Task: estimate the MACE-MPA-0 (machine-learned potential) result for monoclinic CuBiO<sub>3</sub> (P2<sub>1</sub>/c).
Answer: incompressibility 41 GPa

Q: What does HSE give for the (100) surface of tetragonal Sc<sub>2</sub>PdCu<sub>2</sub> (P4/mbm) (13.7 Å film)?
A: The DOS within ~0.2 eV of E<sub>F</sub> is 0.532 states/eV per atom.

Task: estimate the PET-OMat-S (machine-learned potential) result for tetragonal DyTi<sub>2</sub>Ga<sub>4</sub> (I4/mmm).
Answer: mean atomic volume 18 A^3/atom

Task: estimate the TASK result for tetragonal LaZr<sub>8</sub> (I4/mmm).
Answer: computed band gap 0.0 eV

Q: What does LDA give for a neutral Te vacancy defect (VTe) (site 4 of 5) in trigonal MgCd<sub>5</sub>STe<sub>5</sub> (P3m1) (36-atom cell, from the pure elements) (remark: doubtful: it includes the strain energy of another functional's geometry)?
A: The energy of formation is 3.4 eV.

Q: What does LDA give for N incorporated on the O sublattice (NO) (site 1 of 4) in orthorhombic HfW<sub>2</sub>TiO<sub>8</sub> (Imm2) (12.5% N)?
A: The DOS within ~0.4 eV of E<sub>F</sub> is 0.544 states/eV per atom.

Q: What does GGA-PBEsol give for a (100) film of CePd2Si2 (about 8 Å thick) (remark: doubtful)?
A: The DOS within ~0.2 eV of E<sub>F</sub> is 1.850 states/eV per atom.

Task: estimate the PBE0 result for N substituting for As (site 3 of 8) in In5Al3As8 (R3m) (1 in 24).
Answer: computed widest DOS gap near the Fermi level E<sub>F</sub> 1.133 eV and computed energy gap between occupied and unoccupied states 1.133 eV

Q: What does r²SCAN+rVV10 give for Li incorporated on the In sublattice (LiIn) in thortveitite-type In<sub>2</sub>Si<sub>2</sub>O<sub>7</sub> (1 in 6)?
A: The total spin moment per cell is 2 μB and the maximum local spin moment is 0.308 μB.

Q: What does GGA-PBEsol give for the (110) surface of tetragonal FePd<sub>2</sub>Zn (P4/mmm) (7.8 Å film)?
A: The magnetic moment per atom is 0.8 μB per atom.

Q: What does MS2 give for monoclinic HfTiNi<sub>2</sub>SiGe (Cm) (remark: doubtful: it includes the strain energy of another functional's geometry)?
A: The HfTiNi<sub>2</sub>Si<sub>2</sub>–HfTiNi<sub>2</sub>Ge<sub>2</sub> mixing energy (R3m endmembers as reference) is -0.245 meV atom⁻¹.

Q: What does r²SCAN give for As incorporated on the Si sublattice (AsSi) (site 1 of 3) in tetragonal Fe<sub>4</sub>TiSi<sub>3</sub> (P4/mmm) (1 in 12)?
A: The substitutional energy is 2.3 eV.